Computed values

Task: estimate the DFT-HSE06 result for PNbO4 [Cmmm].
Answer: calculated VBM–CBM gap 0.00 eV